Calculations on an In atom (bonded to 6 O; 3.97 Å from the defect) at an O vacancy holding one H (charge -1; as H on metal; the missing O was bonded to 2 Ga and 1 Zn; nearest metals Ga at 1.9 Å, Zn at 2.5 Å, Ga at 2.9 Å, Ga at 3.1 Å and In at 3.6 Å) in InGaZnO4 in the amorphous state with r2SCAN meta-GGA (remark: such values missed their lab check, which had only other elements; a learned potential made the glass; metals trap two of the electrons, and in HSE06 such forms are almost never as stable as charge +1; includes a lasting rearrangement of the glass) yield a ¹¹⁵In C_Q of 193 MHz and an electric-field-gradient (EFG) asymmetry η of 0.89. With transition-state theory on r²SCAN+rVV10, we obtain for the reaction O-SiMe3* + AlCl3 → O-AlCl2* + SiMe3Cl (inhibitor's displacement; following O-H* + SiMe3(NMe2) → O-SiMe3* + HNMe2; the grafted Si is bonded to one O of the surface) on hydroxylated α-cristobalite SiO2(101) with 4.9 single silanols per nm² (1.63 nm² cell) (remark: not checked against measurements; a higher saddle may lie on the way; other bonds change too) a base-10 logarithm of the per-site rate (s⁻¹, per free site) of barrier crossing from the gas at 1 Torr and 400 °C of 1.8, a log10 k (s⁻¹) for barrier crossing from the adsorbed state, 100 °C of -6.0, a log10 k (s⁻¹) for barrier crossing from the adsorbed state, 200 °C of -2.2, a log10 k (s⁻¹) for barrier crossing from the adsorbed state, 300 °C of 0.3 and a log10 k (s⁻¹) for barrier crossing from the adsorbed state, 400 °C of 2.1.